Within r2SCAN+rVV10, C12H12Br2N4O3 (No. 4) is found to have a mean atoms-in-molecules (AIM) charge on C of 0.55 e, a mean atoms-in-molecules (AIM) charge on H of 0.19 e, a mean atoms-in-molecules (AIM) charge on O of -1.25 e, a mean atoms-in-molecules (AIM) charge on N of -1.29 e and a mean atoms-in-molecules (AIM) charge on Br of -0.01 e.
Within r2SCAN+rVV10, LaPuH2I4 (P-6m2) is found to have a mean atoms-in-molecules (AIM) charge on La of 1.80 e, a mean atoms-in-molecules (AIM) charge on Pu of 1.73 e, a mean atoms-in-molecules (AIM) charge on H of -0.60 e and a mean atoms-in-molecules (AIM) charge on I of -0.58 e.